LaSc3Al8 (P3m1, No. 156), neutral V_Al (next to 6 Al, 2 La and 4 Sc), vs. pure elements, 36 atoms/cell by PBEsol → E_f 1.9 eV